Simulation summary

Crystal; Space group; Case; Functional; Remark; Result; experimental value
SnSi7C8; R3m; -; PBE; -; electron effective mass 0.44 m_e; -
AgCu₂Al; F4̄3m; at a pressure of 1.5 GPa; PBEsol; -; calculated band gap 0.00 eV; -
CdBr2; P-3m1; -; SevenNet-l3i5+D3(BJ) (machine-learned potential); -; volume 29.1 Å³/atom; -
Hf4CP4; I4/mmm; -; PET-OMat-S (machine-learned potential); -; volume 23.7 Å³/atom; -
Pb9Si7; Cm; -; AM05; -; density of states within about 0.4 eV of the Fermi level 0.218 states/eV per atom; -
ThTc₂Si₂; I4/mmm; +0.8% equibiaxial strain in (001); PBEsol; -; volume 17.4 Å³/atom; -
GeSe; -; sheet, uniaxial ε = +2.25% along the shortest lattice translation; PBEsol; -; electron affinity 3.60 eV; -
ordered MnSe₀.₅Te₀.₅; R3m; ferromagnetic order; PBE; doubtful; "density of states within about 0.4 eV of the Fermi level 0.521 states/eV per atom; spin polarisation near the Fermi level -31.93 %"; -
ordered Ta₀.₈Nb₀.₂C; R3̄m; +2% equibiaxial strain in (0001); optB88-vdW; -; density of states within about 0.2 eV of the Fermi level 0.361 states/eV per atom; -
ZrW₄C₅; P6̄m2; -; MACE-MPA-0 (machine-learned potential); without LO-TO splitting; highest zone-center phonon 629 cm-1; -
In₃Al₃P₃Sb₂As; Amm2; -; PET-MAD-S 1.6 (machine-learned potential); -; formation energy -0.40 eV/atom; -
α-Mg; -; -; PBEsol; -; "elastic constant C13 21.65 GPa; elastic constant C33 69.35 GPa; elastic constant C44 19.07 GPa; Drude plasma energy (mean over directions) 7.723 eV; Drude plasma energy (in the basal plane) 7.531 eV; Drude plasma energy (along c) 8.093 eV"; C13 = 21.6 GPa (hexagonal, single crystal), C33 = 61.55 GPa (hexagonal, single crystal, 298 K), C44 = 17 GPa (hexagonal, single crystal, 298 K, adiabatic)